DFT results

transition-state theory on rev-vdW-DF2 on r2SCAN+rVV10 geometries run on single Si atom on free-standing 1L h-BN with a single B vacancy rimmed by 3 substitutional O atoms (remark: not checked against measurements; bonds of the sheet break open; the atom probably desorbs more easily than it passes; rough, by a factor of ten or more; no tunnelling) finished: lg(k_cross/s⁻¹) for the barrier through the sheet (from the landing site, 25 °C) = -22.1, lg(k_cross/s⁻¹) for the barrier through the sheet (from the landing site, 400 °C) = -2.8